## vacuum-separated Hf0.5Zr0.5O2 (100) slab containing 8 cation planes and constructed from the tetragonal structure (space group P42/nmc), alternating Hf/Zr planes, NH replacing O at a coverage of 3 per 37 Å² per side, indexed to a 3.6 × 3.6 × 5.2 Å cell
r2SCAN on r2SCAN+rVV10 geometries results
remark: not checked against measurements; it may have no barrier to the lower form; only metastable
surface energy per unit area (mean of both faces, relative to the crystal and free NH3 and H2O at 0 K): 2.8 J/m2
relative energy ΔE with the bulk m-phase (P21/c) and isolated NH3 and H2O at 0 K as reference states: 932.8 meV per cation

## low-density a-InGaZnO4 model with ρ = 5.53 g·cm⁻³, Ga atom (bonded to 4 O; 2.07 Å from the defect) at an O vacancy (charge +2; the missing O was bonded to 3 In and 1 Ga; nearest metals Ga at 2.1 Å, In at 2.3 Å, In at 2.6 Å, In at 2.6 Å and Ga at 3.3 Å)
LAK on r2SCAN geometries results
remark: such values missed their lab check; a learned potential made the glass; includes a lasting rearrangement of the glass
⁷¹Ga quadrupolar coupling constant C_Q: 24.0 MHz

## bare Mo(110), MoCl5 adsorbed on a full inhibitor layer of butanethiol (bound by BuSH → C4H9S* + ½ H2; 5.9 per nm²), less one molecule per cell,, 1.54 nm² cell
r2SCAN+rVV10 results
remark: not checked against measurements; it binds more strongly between the inhibitors; the adsorbed precursor is ionized, so this holds only at about one per cell
ΔE_ads for the molecularly adsorbed state (negative = stable): -2.23 eV

## reaction 2 RuCp2(g) + 3 SiH4(g) → Ru2Si3(s) + 2 CpH(g) + 5 C2H4(g)
ωB97M(2) with measured sublimation enthalpies and rev-vdW-DF2's formation energy of the solid results
remark: the same calculation in ωB97M-V missed its lab check
reaction enthalpy at 298 K: -1.90 eV

## Pbcn Hf0.5Zr0.5O2 doped with W on 12.5% of cation sites, charge-compensated by vacancies on 6.25% of cation sites, 0 GPa, Zr14Hf12W4O64 quasirandom supercell, single configuration
r2SCAN+rVV10 results
remark: not checked against measurements; the polar phase is strongly distorted
total energy relative to the ferroelectric orthorhombic phase (Pca21): -8.3 meV per formula unit

## monoclinic hafnium oxide, H interstitial neighboring Ti incorporated on the Hf sublattice, lowest formation energy configuration for each q
HSE06 results
remark: the supercell may bias an open shell's anisotropy; not checked against measurements
strain derivative of the formation energy in charge state 0 under tensile biaxial strain in the (001) plane: -4 meV/%
strain coefficient of the formation energy for uniaxial stress along [100], tension positive, charge state q = 0: -12 meV/%

## single Cu adatom at a close-packed step on Cu(100)
transition-state theory on r2SCAN+rVV10 results
remark: this method missed its lab check on barriers
periphery-diffusion hopping rate per path along the foot of the step at 25 °C: 980000 s⁻¹
periphery-diffusion hopping rate per path along the foot of the step at 100 °C: 2.1e+07 s⁻¹
periphery-diffusion hopping rate per path along the foot of the step at 250 °C: 6.7e+08 s⁻¹
periphery-diffusion hopping rate per path along the foot of the step at 400 °C: 4.6e+09 s⁻¹

## hexagonal lanthanum oxide, Al incorporated on the La sublattice, total spin moment of 1 μB in the +1 charge state and 0 μB in the 0 charge state
r2SCAN results
remark: such barriers missed their lab check, and real ones can be far lower
classical electron capture barrier at charge +1 from the configuration coordinate diagram: 2.41 eV

## orthorhombic TiSi2 (titanium disilicide) in No. 70, sulfur trapped by the titanium vacancy, S coordinated by 4 Ti and 6 Si, one Si displaced from its lattice site onto the Ti sublattice
r2SCAN results
nearest S–Ti separation: 2.41 angstrom
nearest S–Si separation: 2.51 angstrom
d(S–V_Si) with the vacancy at the nearest ideal Si site: 0.14 angstrom

## beta-silicon nitride in No. 176, O incorporated on the N sublattice neighboring C incorporated on the Si sublattice, charge -2, spin 1/2, on the N site with 3 Si at a mean 1.74 Å, about C1 symmetry, nucleus: Si with 1 O at 1.64 Å, 3 N at 1.75 to 2.08 Å and 1 C at 1.95 Å, 1.95 Å from the atom with the most spin
HSE06 results
remark: the isotropic part lacks core polarization
A_iso(²⁹Si): 36.7 MHz
anisotropic HF interaction constant b for ²⁹Si (defined by A∥ = a + 2b): 1.63 MHz

## amorphous In2O3, O atom (bonded to 3 In at 2.08 to 2.22 Å), pristine, quenched model 4
r2SCAN results
remark: such values missed their lab check; a learned potential made the glass
¹⁷O quadrupolar coupling constant C_Q: 4.18 MHz
η (EFG): 0.40

## a-Si4O5N2, one NH3 molecule, at one cell's bottleneck, in a ring of 7 Si, 2 N and 5 O atoms, centred 1.79 Å from the nearest atom of the undisturbed glass, closest contact N to Si 1.80 Å
r2SCAN on r2SCAN+rVV10 geometries results
remark: not checked against measurements; a learned potential made the glass; bonds of the glass change
activation energy of permeability (peak of the lowest-barrier path across the glass, gas-phase reference): 1.30 eV
energy barrier for diffusion along the easiest path through the glass (highest point minus lowest-energy site): 2.10 eV

## removal of one sulfur atom from an isolated SnS2 molecule to leave SnS
CCSD(T)//ωB97X-D3(BJ) results
remark: not checked against measurements
dissociation energy at 0 K: 2.28 eV

## monoclinic (P21/c) ZrO2, clamped to the polar phase's (011) plane at -2% biaxial strain, in its own lowest orientation
PBEsol results
remark: not checked against measurements
mean strain-clamped static permittivity, electronic plus ionic: 22.6
static permittivity normal to the film (at fixed strain, with its long axis at about 45° to the film's normal, its twofold axis in the film's plane and the normal within its acute angle): 20.6
mean electronic dielectric constant: 5.29
lowest principal static κ at fixed strain: 17.7
intermediate principal static κ at fixed strain: 23.1
largest eigenvalue of the static dielectric tensor at fixed strain: 26.9

## α-cristobalite SiO2(101) surface with 4.9 single silanols/nm², etch step (*O)3SiF + PF5(g) → (*O)2SiF2 + *OPF4 (PF5 breaking the Si-O back bond), supercell cross-section 1.63 nm²
HSE06-D3(BJ)//r2SCAN+rVV10 with a ωB97M-V cluster correction results
remark: not checked against measurements
reactant adsorption energy (negative if bound): -0.29 eV
energy of the product state with respect to the non-interacting reactants: 0.51 eV

## disordered RuO2 adlayer on Ru(0001) with surface OH coverage of 3.8 per nm² (model of native RuOx on Ru), HfCl4 adsorbed on a full inhibitor layer of bis(dimethylamino)dimethylsilane (bound by SiMe2(NMe2)2 + H* → SiC4H12N* + C2H7N; 1.9 per nm²), simulation cell cross-section 1.57 nm²
transition-state theory on optB88-vdW//r2SCAN+rVV10 results
remark: not checked against measurements; its electronic state is in doubt; one patch of a glass that a learned potential made; with estimated vibrations
log10 of the molecular desorption rate constant in s⁻¹ at 150 °C: 11.7

## α-Al2O3 (0001) (hydroxylated, bridging OH: 15.3 nm⁻²), surface O atom (bonded to H and 2 Al, and to Al of the adsorbate; donating 2 H bonds to O; 0.1 Å above the adsorbate-free surface's top heavy atom) beside intact adsorbed AlF3, adsorbed at a surface density of 0.73 × 10¹⁴ per cm²
r2SCAN on r2SCAN+rVV10 geometries results
Bader effective charge of oxygen in the ground state: -1.56 e
final-state partial charge on O from Bader analysis, including the charge of the core hole: -0.97 e

## the transition state of the gas-phase ligand exchange RhF6 + AlCl3 → RhClF5 + AlCl2F, quartet path, step 1 of 2
ωB97X-D3(BJ) results
d(Rh–F) for the bond broken by the reaction: 2.22 angstrom
Mayer bond order (MBO) of the Rh–F bond cleaved during the reaction: 0.26
d(Al–Cl) for the bond broken by the reaction: 3.82 angstrom
Mayer bond order (MBO) of the Al–Cl bond cleaved during the reaction: 0.05
d(Rh–Cl) for the bond formed by the reaction: 4.05 angstrom
bond order (Mayer) of the Rh–Cl bond formed on going from reactants to products: 0.00

## amorphous indium gallium zinc oxide with an atomic ratio of In:Ga:Zn = 1:3:2, In atom (bonded to 5 O; 3.69 Å from the defect) at interstitial H (charge -1; as H on metal; nearest metals Zn at 1.6 Å, Ga at 2.2 Å, Zn at 2.7 Å, Ga at 2.9 Å and In at 3.0 Å)
HSE06 on r2SCAN geometries results
remark: such values missed their lab check, which had only other elements; a learned potential made the glass; usually not the lowest form at this charge
¹¹⁵In quadrupolar coupling constant C_Q: 253 MHz

## a parallel bilayer of H-MoTe2 in AbA AbA stacking, at -2% biaxial strain, sites lettered from the bottom, anions in capitals
HSE06-D3(BJ) on r2SCAN+rVV10 geometries results
remark: not checked against measurements; sensitive to the layer spacing, which this method didn't relax
energy relative to AbA BcB stacking: 169.48 meV per unit cell

## gaseous VCl2, name: vanadium dichloride
ωB97M-V//ωB97X-D3(BJ) results
V 3d character of the vertically ionized orbital: 62 %
V 4s character of the vertically ionized orbital: 27 %
Cl 3p character of the vertically ionized orbital: 10 %
rms radius of the orbital vacated by ionization without geometry relaxation: 1.4 angstrom

## second transition state in the aqueous cleavage of the Si-O bond of SiF2-O in the ring SiF2O(SiH2O)3 (a cluster model of SiO2) by acid hydrolysis with H3O⁺, 3 further explicit waters, etchant at 1 mol/L, associative path; at this point: H transfer
B3LYP-D4/C-PCM results
Si-O bond distance (bond to the leaving group): 1.648 angstrom
imaginary-mode frequency ν_i (magnitude): 391 1/cm

## amorphous indium gallium zinc oxide with an atomic ratio of In:Ga:Zn = 3:1:1, O atom (bonded to 2 In and 1 Ga; 2.93 Å from the defect) at an O vacancy (charge +2; the missing O was bonded to 2 In and 1 Zn; nearest metals In at 2.6 Å, In at 2.6 Å, Zn at 2.9 Å, Ga at 3.1 Å and In at 3.5 Å)
r2SCAN results
remark: such values missed their lab check; a learned potential made the glass; includes a lasting rearrangement of the glass
¹⁷O quadrupolar coupling constant C_Q: 4.74 MHz
η (EFG): 0.48

## 2H-aluminum nitride, C interstitial, charge +3, spin 1/2, about C3v symmetry, nucleus: Al with 4 N at 1.86 to 2.01 Å, 2.45 Å from the atom with the most spin, mean of 3 alike
PBEsol on HSE06 geometries results
remark: this charge is never the stable one; a lower, rearranged state exists; the isotropic part lacks core polarization
²⁷Al Fermi contact coupling A_iso: 27.9 MHz
²⁷Al anisotropic hyperfine constant b (A∥ = a + 2b): -0.87 MHz

## H atom transfer from adsorbed CH2OH to the Si-terminated Mo3Si(110) surface, leaving CHOH*
rev-vdW-DF2 results
transition-state C–H bond length for the bond being broken: 1.76 angstrom
TS imaginary mode frequency with a frozen slab (absolute value): 786 1/cm
Q_ads^TS (Bader, net): -0.84 e
E_ZPE(TS) − E_ZPE(IS): -0.18 eV

## gas-phase reaction Al(N(CH3)2)Cl2 → AlCl2 + N(CH3)2
optB88-vdW//PBE0-D3(BJ) results
remark: not checked against measurements
enthalpy change for the reaction at 298 K: 361.8 kJ mol⁻¹

## otherwise clean Si(001)-2×1, with one C atom in the nearest like top site that isn't bonded to the site, reaction SiH2* → SiH* + H* (decomposition of an adsorbed fragment; the group's H moves to a surface Si atom that is bonded to its site) bridging neighbouring atoms of two dimers in one row (Si and Si), 2.36 nm² cell
r2SCAN+rVV10 results
ZPVE correction to the activation barrier: -0.08 eV

## clean TiC(100) surface, recoil ejection of C from the surface, one trajectory with 9.722 eV imparted along the outward normal to the topmost atom, C, held to the surface by 5 C-Ti bonds, 0.75 nm² surface cell at 0 K
r2SCAN molecular dynamics results
E_⊥(C) at t = 49.72 fs: 0.93 eV
E_⊥(C) at t = 64.64 fs: 0.69 eV

## amorphous Ga-Zn-O with Ga:Zn = 5:1, O atom (bonded to 2 Ga and 1 Zn at 1.86 to 2.04 Å) (the higher in coupling of 2 such), pristine, quenched model 2
LAK on r2SCAN geometries results
remark: such values missed their lab check; a learned potential made the glass
¹⁷O quadrupolar coupling constant C_Q: 5.20 MHz

## Al/Rh-terminated RhAl(110): AlH2(N(CH3)2)* -> AlH(N(CH3)2)* + H*
optB88-vdW//rev-vdW-DF2 results
remark: the same calculation in rev-vdW-DF2 missed its lab check
forward barrier E_a,fwd, referenced to the adsorbed reactant: 0.04 eV
transition-state level on the energy profile, with the gas-phase reactant as zero: -2.98 eV

## clean NiSi(010) surface (indexed in Pnma with b as the shortest axis), O atom (bonded to 2 Si of the surface) of reacted N2O (split into N2 (on Ni) and O (on Si)), adsorbed at a surface density of 0.89 × 10¹⁴ per cm²
RPBE ΔSCF on r2SCAN+rVV10 geometries results
remark: not checked against measurements; the thin slab distorts; the surface is metastable, as it has a lower form; other products may be lower
O 1s XPS chemical shift referenced to O bonded to N in the free N2O molecule after addition of the adsorbate-free surface's work function: -6.68 eV

## electron-impact fragmentation of SiClBr2 gas into the cation SiClBr⁺ and the atomic anion Br⁻
PBE0-D3(BJ)//ωB97X-D3(BJ) results
remark: not checked against measurements
thermodynamic energy threshold E_thr at 0 K: 8.36 eV